DFT results

PET-MAD-S 1.6 (machine-learned potential) gives CuZr in Pm-3m (+1% biaxial strain in the (111) plane) an energy relative to the unstrained structure of 1.494 meV per atom and an average in-plane normal stress (+ tensile, − compressive) of 1.413 GPa.
SevenNet-l3i5 (machine-learned potential) gives TaSiC2 in P3m1 (+1% biaxial strain in the (10-10) plane, other dimensions held) an energy relative to the unstrained structure of 3.204 meV per atom and an average in-plane normal stress (+ tensile, − compressive) of 4.050 GPa.
PET-OMat-S (machine-learned potential) gives monoclinic GeO6Si2 in C2 (uniaxial strain ∥ [100]: +2.4%) an energy relative to the unstrained structure of 1.720 meV per atom and a σ (uniaxial, tension positive) of 1.685 GPa.
MACE-MPA-0 (machine-learned potential) gives MgPb in Pmma (-1.5% biaxial strain in the (001) plane) (remark: doubtful) an energy relative to the unstrained structure of 1.240 meV per atom and an average in-plane normal stress (+ tensile, − compressive) of -0.527 GPa.
DFT-r2SCAN predicts that trigonal AsIn6Sb5 in P3m1 (under biaxial strain of +1% in the (0001) plane) has an energy relative to the unstrained structure of 1.946 meV per atom and an average in-plane normal stress (+ tensile, − compressive) of 0.867 GPa.
MACE-MPA-0+D3(BJ) (machine-learned potential) predicts that gamma-gallium selenide in R3m (under biaxial strain of -0.75% in the (0001) plane) has an energy relative to the unstrained structure of 0.977 meV per atom and an average in-plane normal stress (+ tensile, − compressive) of -0.869 GPa.
MACE-MPA-0 (machine-learned potential) predicts that tetragonal O6SnSr2Zr in I4/m (-2.4% biaxial strain parallel to (100), zero out-of-plane strain) has an energy relative to the unstrained structure of 19.41 meV per atom and an average in-plane normal stress (+ tensile, − compressive) of -9.819 GPa.
PET-OMat-S (machine-learned potential) gives orthorhombic AsClCuGa in I2_12_12_1 (under biaxial strain of -2.4% in the (100) plane) an energy relative to the unstrained structure of 4.192 meV per atom and an average in-plane normal stress (+ tensile, − compressive) of -1.249 GPa.